First-principles data

Formula & Case & Method & Remark & Result \\
\hline
bare amorphous Al2O3 & ligand transfer O* + PCl3 → O-PCl2* + Cl*, which hands Cl to a top Al atom (originally bonded to 3 O), 1.11 nm² cell & rev-vdW-DF2//r²SCAN+rVV10 & not checked against measurements; one patch of a glass that a learned potential made & pre-reaction adsorption energy, negative for a bound state -0.74 eV; product energy with respect to the separated reactants -2.02 eV; minimum ΔE$_{rxn}$ over the sites sampled (separated reactants → product) -2.27 eV \\
4H-CSi & Cl replacing C paired with vanadium replacing Si, on the quasi-cubic site of C and the quasi-cubic site of Si, net spin 2 μB at charge +2 and 3 μB at charge +1 & DFT-HSE06 & the spin is unsure; such values missed their lab check & relaxation energy in charge state +2, from the equilibrium geometry of charge state +1 0.64 eV; Huang–Rhys S of the final charge state +2 after a vertical transition at the geometry of charge state +1 12; ħω_eff, charge state q = +2, along the +2/+1 configuration coordinate 48 meV; relaxation energy in charge state +1, from the equilibrium geometry of charge state +2 0.29 eV; Huang–Rhys S of the final charge state +1 after a vertical transition at the geometry of charge state +2 5.8; ħω_eff, charge state q = +1, along the +2/+1 configuration coordinate 40 meV \\